Computed values

r²SCAN run on Ca3Li6MgN8P2 (1-10) [P1, #1] (remark: may be polar) finished: γ_surf = 1.25 J m-2
r²SCAN run on Ir15Ti [Im-3m, #229], treated as non-magnetic finished: mass per unit volume = 21.37 g/cm³, cohesive energy = 7.13 eV atom⁻¹, total DOS at the Fermi energy = 0.833 per eV per atom